- LiAuClI (Pmm2): PBE+D3(BJ) volume per atom 26.3 Å^3/atom